Crystal & Symmetry & Case & Functional & Remark & Result \\
\hline
the gas-phase dissociative ionization e⁻ + Zr(tBu)Cl3 → ZrCl3 + tBu⁺ + 2 e⁻ & - & - & B2GP-PLYP-D3(BJ)//ωB97X-D3(BJ) & not checked against measurements & 0 K thermochemical threshold energy 9.46 eV \\
the reaction Al(CH3)2* + WOCl4* → Al(CH3)2Cl* + WOCl3* on W(110) & - & - & r2SCAN+rVV10//rev-vdW-DF2 & the same calculation in rev-vdW-DF2 missed its lab check; the saddle is only one stage's, and another may be higher; the barrier may be too low, as DFT didn't follow the whole path; DFT didn't follow the whole path; the top lies below the separated reactants or products & transition-state energy relative to the separately adsorbed reactants -0.03 eV \\
Hf0.5Zr0.5O2 in the tetragonal P42/nmc phase with 6.25% tin substitution on the cation sublattice & - & 0 GPa, Hf15Zr15Sn2O64 quasirandom supercell, single configuration & DFT-r2SCAN & not checked against measurements; the tetragonal cell is distorted, and is tetragonal only on average & ε_∞ (mean) 4.84 \\
F2 adsorbed on dried amorphous SiO2, with strained, exposed Si and 1.4 free OH per nm² & - & coverage 0.69 per nm², intact & r2SCAN+rVV10 & one small patch, and a learned potential made the glass; the surface is metastable, as it has a lower form; at best metastable, as a reacted form is lower in r2SCAN+rVV10 & shortest adsorbate-surface F(ads)···O(surf) contact (non-bonded) 2.53 Å; maximum change in F–F bond length upon adsorption 0.010 Å \\
WO3 (amorphous, OH: 4.1 nm⁻², W native oxide model) vs SiO2 (amorphous, OH: 4.1 nm⁻²) & - & initial uptake of trichloro(cyclopentadienyl)hafnium with no inhibitor, precursor gas at 10 Pa & transition-state theory on HSE06-D3(BJ)//r2SCAN+rVV10 (no better than guessing on published processes) & r2SCAN+rVV10 missed its lab check on sticking probabilities; first steps on ideal surfaces, not a film's selectivity; one patch of a glass that a learned potential made; the slab has a lower form; this approach missed its lab check on selectivity; uptake on SiO2 may be too low & log₁₀ of the uptake-rate ratio of oxidized W to SiO2 at 150 °C 0.3; log₁₀ of the uptake-rate ratio of oxidized W to SiO2 at 250 °C 0.6; log₁₀ of the uptake-rate ratio of oxidized W to SiO2 at 350 °C 0.5 \\
the asymmetric 45.0° tilt grain boundary about [110], (-2 2 7)/(-5 5 3) in bcc Mo & - & - & DFT-r2SCAN & not checked against measurements & E_GB 2.25 J m⁻² \\
aqueous-phase water attack that breaks the Si-O bond of the Si oxynitride model cluster Si(NHSiH3)(OSiH3)(OH)-OSiH3 & - & neat H₂O, associative path, 3 added explicit H₂O & r2SCAN-D4/SMD//B3LYP-D4 & this method missed its lab check & reactant-complex free energy at 25 °C, referenced to the free reactants 8.9 kJ mol⁻¹; relative free energy ΔG of the adduct IM1 at 25 °C (separated reactants taken as zero) 44.3 kJ mol⁻¹; G(INT2, adduct) − G(separated reactants) at 25 °C 67.5 kJ mol⁻¹; ΔG(INT3, adduct) vs. separated reactants at 25 °C 67.6 kJ mol⁻¹; free energy of the product complex with respect to the isolated reactants at 25 °C 22.1 kJ mol⁻¹ \\
the reaction RhCp(CO)2* + H* → Rh(CO)2* + CpH* on Al/Rh-terminated RhAl(110) & - & - & harmonic transition-state theory on RPBE//rev-vdW-DF2 & the saddle has no imaginary mode on a rigid slab; the saddle is only one stage's, and another may be higher; the barrier may be too low, as DFT didn't follow the whole path; DFT didn't follow the whole path & log10 k_fwd (s⁻¹ per site, unit coverages) at 200 °C -0.6; log10 k_fwd (s⁻¹ per site, unit coverages) at 300 °C 1.7; log10 k_fwd (s⁻¹ per site, unit coverages) at 400 °C 3.4; common logarithm of the rate constant of the back reaction in s⁻¹ per site, at 300 °C and unit coverages 0.7 \\
Cu2O(100) with 5.6 bridging OH/nm² (model of native copper oxide) & - & reaction Ru(cymene)(chd) → Ru(cymene)* + chd (with one of the surface's OH pulled off it and onto the Ru in the product's settled form; Ru(cymene)(chd) = (1,3-cyclohexadiene)(p-cymene)ruthenium), surface cell area 1.43 nm² & r2SCAN+rVV10 & this method missed its lab check on barriers; a higher saddle may lie on the way; a lower path may exist; the saddle may be that of another motion & TS energy relative to separated reactants 1.23 eV \\
osmium & No. 194 & isolated [2-1-10] wire in vacuum, 0.96 nm in diameter,, 14 atoms in one repeat length & DFT-r2SCAN & - & bond deficit of the ideal cut normalised to the bulk bond count (r_cut = 3.21 Å) 25 %; fraction of undercoordinated atoms in the ideal bulk-cut structure 71 % \\
α-aluminium oxide & - & Fe dopant on an Al site (Fe_{Al}), charge -1, spin 2, about C1 symmetry, nucleus: O with 3 Al at 1.80 to 1.92 Å and 1 Fe at 2.00 Å, 2.0 Å from the atom with the most spin & r2SCAN on HSE06 geometries & in a test radical the isotropic part was over 25% off the all-electron value & ¹⁷O A_iso -10.4 MHz; ¹⁷O dipolar hyperfine coupling T (A∥ = a_iso + 2T) -2.16 MHz \\
the reaction Ru(tmm)(CO)2* → Ru(tmm)(CO)* + CO* on Ru/Si-terminated CsCl-type RuSi(110) & - & tmm: trimethylenemethane & r2SCAN+rVV10//rev-vdW-DF2 & the same calculation in rev-vdW-DF2 missed its lab check & activation energy from the adsorbed reactant 0.40 eV \\
bare Ag(111) & - & ordered monolayer of the thiol C8H18S (R-SH → RS* + ½ H2, R = octyl), 5.56 molecules per nm², 2 per cell & r2SCAN+rVV10 on rev-vdW-DF2 geometries & not checked against measurements; without the metal adatoms that real thiolates bind & average reaction energy per adsorbate (uncoated surface and gas as reference, negative = favourable) -1.41 eV \\
bare Mo(110) versus AlN(0001), with NH2 on three in four of the top Al atoms and NH3 on the rest & - & initial uptake of MoO2Cl2 after the inhibitor ethanol (100 Pa; a full layer wherever it stays), precursor gas at 10 Pa & transition-state theory on rev-vdW-DF2//r2SCAN+rVV10 (no better than guessing on published processes) & this method missed its lab check on sticking probabilities; first steps on ideal surfaces, not a film's selectivity; the limits are for a further step that takes 1 s or no time; this approach missed its lab check on selectivity; uptake on AlN is rough; uptake on Mo(110) is rough & lower bound on the orders of magnitude by which uptake is faster on Mo(110) than on AlN at 250 °C 3.7; lower bound on the orders of magnitude by which uptake is faster on Mo(110) than on AlN at 400 °C 3.4; lower bound on the orders of magnitude by which uptake is faster on Mo(110) than on AlN at 550 °C 3.0; upper estimate of log10 of the uptake rate on Mo(110) relative to AlN at 250 °C 6.8; upper estimate of log10 of the uptake rate on Mo(110) relative to AlN at 400 °C 5.8; upper estimate of log10 of the uptake rate on Mo(110) relative to AlN at 550 °C 5.0 \\
[VO2(C2H3O2)(OH)]⁻(aq) & - & tetrahedral, singlet, ligand bound by 1 carboxyl O; ligand, in any protonation state: acetate & ωB97M-V/SMD//B3LYP-D4 with no outer waters & - & energy of the highest occupied molecular orbital -10.406 eV; LUMO energy (may be a diffuse state) 0.532 eV; continuum solvation energy -272.3 kJ mol⁻¹; dipole moment relative to the centre of mass 8.33 D \\
process e⁻ + CoO(OH)2 → CoO(OH)⁻ + OH (DEA, gas phase) & - & - & B2GP-PLYP-D3(BJ)//ωB97X-D3(BJ) & not checked against measurements & 0 K thermochemical threshold energy -0.82 eV \\
Ta in place of one Rh atom in the top plane of the Rh(100) surface & - & - & BEEF-vdW on rescaled rev-vdW-DF2 geometries & the same calculation in rev-vdW-DF2 missed its lab check on pure metals & Ta_Rh defect formation energy with chemical potentials from solid Ta and solid Rh -1.25 eV; segregation energy relative to the equivalent site 3.7 Å below the surface (negative if this site is favored) 0.63 eV \\
a-InGaZnO (In:Ga:Zn = 1:3:6) & - & Zn atom (bonded to 4 O; to 5 O without the defect; 2.55 Å from the defect) at an O vacancy (charge +2; the missing O was bonded to 2 Ga and 2 Zn; nearest metals Zn at 2.4 Å, Ga at 2.4 Å, Zn at 2.5 Å, Ga at 3.0 Å and Zn at 3.1 Å) & DFT-r2SCAN & not checked against measurements; a learned potential made the glass; without the cell's charged background, about 0.2 eV higher per unit of positive charge; with the core hole its sign may differ & initial-state contribution to the Zn 1s binding energy shift from the average over Zn atoms in the defect-free film -0.11 eV; Zn 1s BE shift (initial state only, same atom, defective minus pristine) 0.24 eV \\
the gas-phase reaction SiBr(NMe2)3 → SiBr(NMe2)2 + NMe2 & - & - & r2SCAN-D4//PBE0-D3(BJ) & not checked against measurements & enthalpy of bond dissociation at 298 K 364.7 kJ mol⁻¹ \\
cyclo[CH2CH2CH2CH2CH2] adsorbed on Mo/N-terminated β-Mo2N(001) & - & - & detailed balance with unit sticking on rev-vdW-DF2 & this method missed its lab check on binding energies & common logarithm of the desorption rate coefficient k_des in s⁻¹ at 200 °C 9.6; common logarithm of the desorption rate coefficient k_des in s⁻¹ at 300 °C 10.7; common logarithm of the desorption rate coefficient k_des in s⁻¹ at 400 °C 11.4 \\
the gas-phase ion-pair formation e⁻ + Co(CO)3 → Co(CO)2⁻ + CO⁺ + e⁻ & - & - & B2GP-PLYP-D3(BJ)//ωB97X-D3(BJ) & not checked against measurements; spin-contaminated; a ground state's spin is unsure & 0 K thermochemical threshold energy 14.80 eV \\
a-InGaZnO (In:Ga:Zn = 3:1:2) & - & O atom (bonded to 1 In, 1 Ga and 2 Zn at 1.86 to 2.42 Å), non-defective cell, melt-quench realization 5 & LAK on r2SCAN geometries & such values missed their lab check; a learned potential made the glass & ¹⁷O C_Q 3.48 MHz \\
substitutional Si on the C site near the SiO2/4H-SiC(11-20) interface & - & 0.3 Å into the 4H-SiC from interface 2, at a site bonded to 1 O + 3 Si & HISS & one site in one model; one charge is only metastable; includes a wider rearrangement of the stack; the same calculation in HSE06 missed its lab check & defect level (0/-2) above E_V of 4H-SiC 3.77 eV \\
zinc blende carborundum & - & Al at an interstitial site (Al_{i}), N_defect = 1e20 cm^-3, charge state +3, free-carrier scattering omitted & HSE06 (partly with r2SCAN force constants) + T-matrix and Boltzmann transport & the same calculation in r2SCAN missed its lab check on dopants that give free carriers; the defect's scattering is probably a little low; may not be converged in the phonon mesh & lattice contribution to thermal conductivity at room temperature including boundary scattering with L_b = 20 nm 28.0 W m⁻¹ K⁻¹; lattice contribution to thermal conductivity at room temperature including boundary scattering with L_b = 100 nm 63.3 W m⁻¹ K⁻¹; lattice contribution to thermal conductivity at room temperature including boundary scattering with L_b = 1000 nm 135 W m⁻¹ K⁻¹ \\